1. MgO, N–vacancy complex (NO–VMg), +1 charge state, spin-1, near-Cs symmetry: DD-PBE0 on HSE06 geometries net unpaired spin on all magnesium atoms combined 0.06 electrons, net unpaired spin on all nitrogen atoms combined 1.43 electrons, net unpaired spin on all oxygen atoms combined 0.51 electrons